Cu2ZrTe3 (copper zirconium telluride) in No. 12, Bi on the Te site (BiTe) (next to 2 Cu and 2 Zr), 1 out of 12; DFT (LDA) (remark: doubtful: it includes the strain energy of another functional's geometry); substitution energy 1.50 eV
Co7Pt3 intermetallic in No. 12; DFT-PBEsol; bulk modulus 244 GPa